Calculated properties

According to PET-OMAD-S (machine-learned potential), Al2ZrTi [P4mm] (remark: without LO-TO splitting) has a highest Γ-point phonon frequency of 310 cm-1.

At the MS0 level, ZrNbSn [I4/mmm] (+3% equibiaxial strain in (110)) shows a mean atomic volume of 21.9 A^3/atom.

At the LDA level, CdAc2O4 [I4/mmm] (lattice fixed to that of MgAc2O4) shows a theoretical E_gap of 0.00 eV.

At the WC level, Ir2RhCu [I-4m2] shows a DOS near E_F (about ±0.2 eV) of 1.026 states/eV per atom and a ⟨v_F⟩ of 3.664 10⁵ m/s.

According to PBEsol, SrHSI [P6_3mc] has a mean atomic volume of 28.7 A^3/atom.

At the HSE06 level, TiPtPd2 [P4/mmm] (remark: doubtful: it includes the strain energy of another functional's geometry) shows a formation energy per atom of -0.87 eV atom⁻¹.

At the rVV10 level, Li4NI [P4/nmm] shows an electron band mass of 0.25 m0.

According to HSE06, orthorhombic BaNi2P4 has a formation energy per atom of -0.73 eV atom⁻¹.

At the PBEsol level, Co2C [Pnnm] shows a formation energy per atom of 0.02 eV atom⁻¹. Experiment gives Co2C (Pnnm) a formation enthalpy of 16.7 kJ/mol, or 0.0577 eV/atom (298 K).

According to r2SCAN, CsYTe2 [R3m] has a lowest q = 0 optical phonon frequency ν_opt (minus sign if imaginary) of 51.67 cm-1, a κ_l,avg (300 K) of 1.840 W/(m K), a lattice thermal conductivity κ_⊥ (normal to c) at 300 K of 2.135 W/(m K), a lattice thermal conductivity in the c direction at 300 K of 1.250 W/(m K) and an isotopically pure lattice thermal conductivity κ_pure at 300 K, averaged over x, y and z of 1.847 W/(m K).

According to HSE06, ZnSiAs2 [R3m] (at 1.5 GPa) has a lowest q = 0 optical phonon frequency ν_opt (minus sign if imaginary) of 64.69 cm-1.

According to r2SCAN, Mg4SbAs7 [P1] has an ω_max(Γ) of the simulation cell of 310.9 cm-1 and an alloy formation enthalpy from the Pna21 parent compounds MgSb2 and MgAs2 of 9.815 meV atom⁻¹.

According to GW (G0W0 from r²SCAN), AlB2N3 [P3m1] has a theoretical E_gap of 4.79 eV.

At the r2SCAN level, Al2BP2As [P3m1] shows a mean atomic volume of 18.3 A^3/atom.

According to AM05, Ti2Ru2C3N [Cmmm] has a theoretical E_gap of 0.00 eV.

According to r2SCAN, CdAlPSe [R3m] has a m_h* (harmonic average over directions) of 0.345 m0.